{"compound": "Ag2Ca", "space_group": "Imma", "method": "GGA-PBEsol", "remark": "not checked against measurements", "ħ²ω_p² (Drude, E ∥ a) [eV²]": 33.7, "square of the intraband plasma energy along the b axis [eV²]": 22.4, "c-axis Drude plasma energy squared [eV²]": 24.7}
{"compound": "platinum cobaltate delafossite", "method": "GGA-PBEsol", "remark": "not checked against measurements", "ħ²ω_p² (Drude, E ∥ a) [eV²]": 32.0, "c-axis Drude plasma energy squared [eV²]": 0.0147}